Computed values

PBE+D3(BJ) run on In2BAs3 (P3m1, no. 156), In(i)^0, +3% biaxial strain in the (0001) plane of the ordered structure, 24-atom supercell, referenced to the pure elements (remark: doubtful: it includes the strain energy of another functional's geometry) finished: formation energy = 0.7 eV
MACE-MPA-0+D3(BJ) (machine-learned potential) run on Cu2CdTiS4 (I-42m), neutral Cd-on-Cu antisite, 32-atom cell, from the pure elements finished: formation energy = -0.3 eV